At the GGA-PBEsol level, YNiAl2 (space group Cmcm) shows a volume per atom of 17.4 A^3/atom.
At the GGA-PBEsol level, Mn3CoAl4 (space group P4/mmm) shows a total magnetic moment per atom of 0.83 Bohr magnetons per atom.
According to HISS, Cu4O3 (space group I41/amd) has a total magnetic moment per atom of 0.29 Bohr magnetons per atom.
At the sX-LDA level, AlFN (space group C2/m) shows a volume per atom of 19.3 A^3/atom.
According to SevenNet-0 (machine-learned potential), La6Co2Ni (space group P-31m) (remark: doubtful: it relaxed to a cell whose proportions differ from the given one's by over 8%; without LO-TO splitting) has a top zone-centre optical mode of 122 1/cm.
At the MACE-MPA-0 (machine-learned potential) level, TiNi6Sb (space group P4/mmm) shows a c$_{44}$ of 89.69 GPa, a VRH Poisson's ratio of 0.295, a longitudinal wave velocity of the polycrystalline aggregate of 5.659 km/s, a transverse elastic wave velocity in the polycrystal of 3.052 km/s and an elastic-constant Debye temperature T$_{D}$ of 438.7 K.
According to HSE, BaNiCl6 (space group R-3m) has a calculated VBM–CBM gap of 1.14 eV.
According to MN12-SX, CsI$_{3}$Li$_{2}$ (space group P-4m2) (remark: doubtful) has a directionally averaged hole effective mass (harmonic mean) of 1.626 m0.
According to r²SCAN, C4H7BrClNS2 (space group Cc) has a directionally averaged hole effective mass (harmonic mean) of 3.146 m0.
At the GGA-PBEsol level, Ni9Al2Si (space group P4/mmm) shows a DOS within ~0.4 eV of E$_{F}$ of 0.978 states/eV per atom.
At the SevenNet-0+D3(BJ) (machine-learned potential) level, ZrAs2O6F2 (space group P-3m1) (+1.2% uniaxial strain along [0001]) shows a volume per atom of 15.8 A^3/atom.
At the LAK level, LuMg$_{2}$O$_{6}$Sb (space group R3) (at the lattice parameters of Mg$_{2}$ScSbO$_{6}$) shows a conduction-band effective mass of 0.42 m0.